## wurtzite GaN (space group P6$_3$mc), interstitial F complexed with substitutional Be on the Ga site (F$_\text{i}$–Be$_\text{Ga}$), charge -1, spin 1/2, about Cs symmetry, nucleus: Ga with 4 N at 1.96 to 1.97 Å, 2.46 Å from the atom with the most spin
r2SCAN on HSE06 geometries results
remark: the isotropic part lacks core polarization; in a test radical the isotropic part was over 25% off the all-electron value
⁶⁹Ga isotropic hyperfine coupling: -83.4 MHz
axial hyperfine coupling constant b of ⁶⁹Ga (with A∥ = a + 2b): 2.72 MHz